DFT results

Within BLYP, Mo1 N2 Zr1 [P-6m2, #187] is found to have a mean density of states in a window of roughly ±0.2 eV centred on E_F of 0.538 states/eV per atom.
A (001) slab of W (about 8 Å thick, with molybdenum in place of the outermost tungsten) was studied in DFT (PBEsol), where its mean density of states in a window of roughly ±0.2 eV centred on E_F equals 0.820 states/eV per atom.
A (110) film of AlRu (about 8 Å thick, with Zr for the outermost Al) was studied in DFT (PBE), where its mean density of states in a window of roughly ±0.2 eV centred on E_F equals 0.731 states/eV per atom.
Within DFT (PBEsol), the (110) surface of zinc-blende FeN [F-43m] (10.3 Å film) (remark: doubtful) is found to have a mean density of states in a window of roughly ±0.2 eV centred on E_F of 0.734 states/eV per atom.
Within DFT-LDA, a two-dimensional crystal of Cu1 S2 Sn1 [P4mm, #99] (1L nanosheet) (remark: doubtful) is found to have a mean density of states in a window of roughly ±0.2 eV centred on E_F of 0.266 states/eV per atom.
Within DFT (PBEsol), a (100) slab of Co4 Pd3 (parent-cubic {211} orientation, thickness of about 10 Å, with replacement of the outermost palladium by platinum) is found to have a mean density of states in a window of roughly ±0.2 eV centred on E_F of 1.092 states/eV per atom, a spin polarization around the Fermi energy of -67.05 % and a maximum site-projected spin moment of 1.947 Bohr magnetons.
The (110) surface of HfTa2C3 [I4/mmm] (9.0 Å film) was studied in DFT (PBE), where its mean density of states in a window of roughly ±0.2 eV centred on E_F equals 0.217 states/eV per atom.
The (10-10) surface of In2Bi [P63/mmc] (9.5 Å film) was studied in DFT-LDA (remark: doubtful), where its mean density of states in a window of roughly ±0.2 eV centred on E_F equals 0.555 states/eV per atom.
Within DFT (PBEsol), Au2 Cu3(0 0 1) [C2/m, #12] (5.6 Å thick layer) is found to have a mean density of states in a window of roughly ±0.2 eV centred on E_F of 0.371 states/eV per atom.
Within DFT (PBE), Co1 Ni1 Si4(1 0 1) [P4/mmm, #123] (6.2 Å thick layer) (remark: doubtful: the k-mesh, or the interpolation on it, may be too coarse) is found to have a mean density of states in a window of roughly ±0.2 eV centred on E_F of 0.231 states/eV per atom.
Within DFT-LDA, a two-dimensional crystal of Ir1 Te2 [P-3m1, #164] (1L nanosheet) is found to have a mean density of states in a window of roughly ±0.2 eV centred on E_F of 0.874 states/eV per atom.
anti-CdI2-type Ti2O(10-10) (15.5 Å thick layer) was studied in DFT (PBE), where its mean density of states in a window of roughly ±0.2 eV centred on E_F equals 0.939 states/eV per atom.
Co1 Fe2 Ni1(1 1 0) [P4/mmm, #123] (4.1 Å thick layer) was studied in revPBE, where its mean density of states in a window of roughly ±0.2 eV centred on E_F equals 0.690 states/eV per atom, its spin polarization around the Fermi energy equals -58.64 % and its maximum site-projected spin moment equals 3.011 Bohr magnetons.
Within DFT (PBE), Se1 Sn1 Ti1(11-20) [P3m1, #156] (8.4 Å thick layer) is found to have a mean density of states in a window of roughly ±0.2 eV centred on E_F of 0.836 states/eV per atom.
Within DFT (PBEsol), the (110) surface of TiCrN2 [P4/mmm] (8.3 Å film) is found to have a mean density of states in a window of roughly ±0.2 eV centred on E_F of 0.447 states/eV per atom, a spin polarization around the Fermi energy of 27.46 % and a maximum site-projected spin moment of 2.555 Bohr magnetons.
Within r2SCAN+rVV10, the (010) surface of NiSi [Pmmn] (8.1 Å film) is found to have a mean density of states in a window of roughly ±0.2 eV centred on E_F of 0.287 states/eV per atom.
The (001) surface of AuGa [Pnma] (12.9 Å film) was studied in DFT (PBE) (remark: doubtful), where its mean density of states in a window of roughly ±0.2 eV centred on E_F equals 0.318 states/eV per atom.
The (001) surface of rock-salt InAs [Fm-3m] (14.4 Å film) was studied in DFT-LDA, where its mean density of states in a window of roughly ±0.2 eV centred on E_F equals 0.649 states/eV per atom.
Within r2SCAN meta-GGA, N4 Nb3 Ta1(1 0 0) [Imm2, #44] (7.4 Å thick layer) is found to have a mean density of states in a window of roughly ±0.2 eV centred on E_F of 0.349 states/eV per atom.
B2 CoAl(1 1 0) [Pm-3m, #221] (8.0 Å thick layer) was studied in DFT (PBE), where its mean density of states in a window of roughly ±0.2 eV centred on E_F equals 0.708 states/eV per atom.
Ni3 Pd2(1 0 0) [C2/m, #12] (7.4 Å thick layer) was studied in r2SCAN meta-GGA, where its mean density of states in a window of roughly ±0.2 eV centred on E_F equals 1.015 states/eV per atom, its spin polarization around the Fermi energy equals -73.13 % and its maximum site-projected spin moment equals 1.087 Bohr magnetons.
Within DFT (PBEsol), Fe2 Se1 Te1 [P-6m2, #187] is found to have a mean density of states in a window of roughly ±0.2 eV centred on E_F of 1.001 states/eV per atom, a spin polarization around the Fermi energy of -25.80 %, a maximum site-projected spin moment of 1.659 Bohr magnetons, a modulus of rigidity (Hill average) of 41.24 GPa, a VRH Young's modulus of 107.0 GPa and a single-crystal elastic constant C11 of 135.7 GPa.
The (110) surface of L10 NiCu [P4/mmm] (3.5 Å film) was studied in BLYP (remark: doubtful), where its mean density of states in a window of roughly ±0.2 eV centred on E_F equals 1.896 states/eV per atom.
A two-dimensional crystal of Hf1 S1 Se3 Ta1 [Cm, #8] (1L nanosheet) was studied in r2SCAN+D3(BJ), where its mean density of states in a window of roughly ±0.2 eV centred on E_F equals 0.326 states/eV per atom.
A (110) slab of Al1 Cu1 In1 (with a thickness of about 9 Å) was studied in PW91 (remark: doubtful), where its mean density of states in a window of roughly ±0.2 eV centred on E_F equals 0.503 states/eV per atom.
Within DFT (PBEsol), C1 Mo1 W1 [P3m1, #156] is found to have a mean density of states in a window of roughly ±0.2 eV centred on E_F of 0.463 states/eV per atom, a mean carrier speed at the Fermi energy of 6.595 10⁵ m/s, a modulus of rigidity (Hill average) of 161.3 GPa, a VRH Young's modulus of 413.0 GPa, a single-crystal elastic constant C11 of 527.7 GPa and a single-crystal elastic constant C12 of 153.7 GPa.
Within DFT (PBEsol), the (11-20) surface of RhPt [R-3m] (8.2 Å film) is found to have a mean density of states in a window of roughly ±0.2 eV centred on E_F of 1.777 states/eV per atom.
C54 TiSi2(1 0 0) (6.0 Å thick layer) was studied in DFT-LDA, where its mean density of states in a window of roughly ±0.2 eV centred on E_F equals 0.708 states/eV per atom.
A (10-10) film of Sc2In (about 9 Å thick, with Hf for the outermost Sc) was studied in DFT (PBE), where its mean density of states in a window of roughly ±0.2 eV centred on E_F equals 1.203 states/eV per atom.
Within r2SCAN meta-GGA, a (110) film of ScAu2In (about 7 Å thick) (remark: doubtful) is found to have a mean density of states in a window of roughly ±0.2 eV centred on E_F of 0.594 states/eV per atom.
Ag2 Al2 Cu1 [Immm, #71] was studied in DFT-LDA, where its mean density of states in a window of roughly ±0.2 eV centred on E_F equals 0.294 states/eV per atom.
Within DFT (PBE), Al2 Ni1 Ta1(1 0 0) [I-4m2, #119] (7.5 Å thick layer) is found to have a mean density of states in a window of roughly ±0.2 eV centred on E_F of 0.766 states/eV per atom.